Simulation summary

PBEsol+DMFT gives Ti4C3Si (space group Pmm2) a theoretical bandgap energy of 0.00 eV.
optPBE-vdW gives In5P2As2Sb (space group Cm) a theoretical bandgap energy of 0.00 eV.